1. Ti5Mo4Pd intermetallic (space group P4/mmm): r2SCAN meta-GGA Im ε_inter at ħω = 0.5 eV 117, Im ε_inter at ħω = 0.75 eV 60, Im ε_inter at ħω = 1 eV 55, Im ε_inter at ħω = 1.25 eV 34, Im ε_inter at ħω = 1.5 eV 24, Im ε_inter at ħω = 2 eV 19
2. BaPd3Zn2 intermetallic (space group P6/mmm): r2SCAN meta-GGA Im ε_inter at ħω = 3 eV 8.9, Im ε_inter at ħω = 5 eV 4.9
3. tantalum niobium oxide (TaNb2O6) (space group P42/mnm): r2SCAN meta-GGA Im ε_inter at ħω = 0.5 eV 29, Im ε_inter at ħω = 0.75 eV 7.6, Im ε_inter at ħω = 1 eV 1.9, Im ε_inter at ħω = 1.25 eV 2.4, Im ε_inter at ħω = 1.5 eV 3.7, Im ε_inter at ħω = 2 eV 8.6
4. Pd6ZnAl intermetallic (space group P4/mmm): r2SCAN meta-GGA Im ε_inter at ħω = 0.5 eV 60, Im ε_inter at ħω = 0.75 eV 44, Im ε_inter at ħω = 1 eV 31, Im ε_inter at ħω = 1.25 eV 20, Im ε_inter at ħω = 1.5 eV 19, Im ε_inter at ħω = 2 eV 29
5. Ag5Au5Zn2 intermetallic (space group C2/m): r2SCAN meta-GGA Im ε_inter at ħω = 3 eV 5.2, Im ε_inter at ħω = 5 eV 4.1
6. MgPt2Au8 (space group C2/m): r2SCAN meta-GGA Im ε_inter at ħω = 3 eV 9.1, Im ε_inter at ħω = 5 eV 5.5
7. Ga2Al5 intermetallic (space group C2/c): r2SCAN meta-GGA Im ε_inter at ħω = 0.5 eV 205, Im ε_inter at ħω = 0.75 eV 94, Im ε_inter at ħω = 1 eV 63, Im ε_inter at ħω = 1.25 eV 64, Im ε_inter at ħω = 1.5 eV 49, Im ε_inter at ħω = 2 eV 21
8. CSTiZr (space group P63mc): r2SCAN meta-GGA Im ε_inter at ħω = 3 eV 9.9, Im ε_inter at ħω = 5 eV 12
9. SrPdAuAl2 (space group P4/nmm): r2SCAN meta-GGA Im ε_inter at ħω = 0.5 eV 66, Im ε_inter at ħω = 0.75 eV 54, Im ε_inter at ħω = 1 eV 42, Im ε_inter at ħω = 1.25 eV 26, Im ε_inter at ħω = 1.5 eV 17, Im ε_inter at ħω = 2 eV 15
10. Sc5Rh6Sn (space group Cmmm): r2SCAN meta-GGA Im ε_inter at ħω = 3 eV 8.0, Im ε_inter at ħω = 5 eV 14
11. tantalum ruthenium boride (Ta2Ru6B) (space group Fm-3m): r2SCAN meta-GGA Im ε_inter at ħω = 3 eV 32, Im ε_inter at ħω = 5 eV 14
12. Sc4Ni2In5 intermetallic (space group P2/m): r2SCAN meta-GGA Im ε_inter at ħω = 0.5 eV 79, Im ε_inter at ħω = 0.75 eV 41, Im ε_inter at ħω = 1 eV 31, Im ε_inter at ħω = 1.25 eV 27, Im ε_inter at ħω = 1.5 eV 23, Im ε_inter at ħω = 2 eV 16
13. Ir2AuZn4 (space group Cmmm): r2SCAN meta-GGA Im ε_inter at ħω = 3 eV 11, Im ε_inter at ħω = 5 eV 6.8
14. SrSnSe2F (space group P4/nmm): r2SCAN meta-GGA Im ε_inter at ħω = 0.5 eV 0.03, Im ε_inter at ħω = 0.75 eV 0.45, Im ε_inter at ħω = 1 eV 0.79, Im ε_inter at ħω = 1.25 eV 1.8, Im ε_inter at ħω = 1.5 eV 3.3, Im ε_inter at ħω = 2 eV 1.7
15. germanium ditelluride (space group Ibam): r2SCAN+rVV10 Im ε_inter at ħω = 0.5 eV 1.6, Im ε_inter at ħω = 0.75 eV 1.8, Im ε_inter at ħω = 1 eV 3.0, Im ε_inter at ħω = 1.25 eV 5.9, Im ε_inter at ħω = 1.5 eV 8.0, Im ε_inter at ħω = 2 eV 7.5
16. uranium iron silicide (UFeSi) (space group Pnma): r2SCAN meta-GGA Im ε_inter at ħω = 3 eV 16, Im ε_inter at ħω = 5 eV 11
17. RuZn5 intermetallic (space group Immm): r2SCAN meta-GGA Im ε_inter at ħω = 0.5 eV 19, Im ε_inter at ħω = 0.75 eV 18, Im ε_inter at ħω = 1 eV 15, Im ε_inter at ħω = 1.25 eV 15, Im ε_inter at ħω = 1.5 eV 22, Im ε_inter at ħω = 2 eV 13
18. Y2CuAl intermetallic (space group Amm2): r2SCAN meta-GGA Im ε_inter at ħω = 3 eV 6.9, Im ε_inter at ħω = 5 eV 7.1
19. Ti2RhPt5 (space group Pbam): r2SCAN meta-GGA Im ε_inter at ħω = 0.5 eV 24, Im ε_inter at ħω = 0.75 eV 40, Im ε_inter at ħω = 1 eV 42, Im ε_inter at ħω = 1.25 eV 33, Im ε_inter at ħω = 1.5 eV 31, Im ε_inter at ħω = 2 eV 42
20. TiRh4 intermetallic (space group I4/m): r2SCAN meta-GGA Im ε_inter at ħω = 3 eV 24, Im ε_inter at ħω = 5 eV 6.1
21. Ca2Au2Pb intermetallic (space group P4/mbm): r2SCAN meta-GGA Im ε_inter at ħω = 0.5 eV 60, Im ε_inter at ħω = 0.75 eV 33, Im ε_inter at ħω = 1 eV 19, Im ε_inter at ħω = 1.25 eV 14, Im ε_inter at ħω = 1.5 eV 14, Im ε_inter at ħω = 2 eV 17
22. Y3Ru2Ga4 intermetallic (space group C2/m): r2SCAN meta-GGA Im ε_inter at ħω = 3 eV 10, Im ε_inter at ħω = 5 eV 8.0
23. SrMg3Au3 intermetallic (space group P63/m): r2SCAN meta-GGA Im ε_inter at ħω = 3 eV 5.5, Im ε_inter at ħω = 5 eV 2.9
24. Fe3Ru intermetallic (space group P4/mmm): r2SCAN meta-GGA Im ε_inter at ħω = 3 eV 25, Im ε_inter at ħω = 5 eV 7.4